According to v2-sregTM, NaFeBi2O6 (R3) has a largest local spin magnetic moment μ_spin of 3.984 μ_B. According to PBEsol, HoKSe2 (R-3m) (on the lattice of HoTlSe2) has a largest local spin magnetic moment μ_spin of 3.791 μ_B. According to LDA+U, Cr2Se2ClI (Pmm2) (+3% biaxial strain in the (001) plane, other dimensions held) has a largest local spin magnetic moment μ_spin of 3.151 μ_B. At the HSE06 level, plutonium trichloride (P6_3/mmc) shows a largest local spin magnetic moment μ_spin of 4.773 μ_B. At the HISS level, U3O8 (Cmmm) shows a largest local spin magnetic moment μ_spin of 0.846 μ_B. According to HISS, CaRuPb2O6 (R-3) (R-3 order with 50% unlike pairs) has a largest local spin magnetic moment μ_spin of 1.884 μ_B. According to LDA, molybdenum trifluoride (Pm-3m) has a largest local spin magnetic moment μ_spin of 0.000 μ_B. Measurements on MoF3 (rhombohedral VF3 type, R-3c) find an ordered moment of 3 μB (for Mo, approximate, neutron diffraction). At the AM05 level, FeIr2 (P-3m1) (spins 120° spiral) shows a largest local spin magnetic moment μ_spin of 2.242 μ_B. According to rev-vdW-DF2, InMnI3 (C2/m) has a largest local spin magnetic moment μ_spin of 4.248 μ_B. At the r²SCAN+SOC level, CdCoSe2 (P-4m2) (remark: not the ground state) shows a largest local spin magnetic moment μ_spin of 2.495 μ_B and a maximum absolute m_orb over all atomic sites of 0.100 μ_B. According to HSE06, CrMn2I6 (C2/m) has a largest local spin magnetic moment μ_spin of 4.543 μ_B. At the r²SCAN+SOC level, Sr2UNiO6 (Fm-3m) shows a largest local spin magnetic moment μ_spin of 1.577 μ_B and a maximum absolute m_orb over all atomic sites of 0.108 μ_B.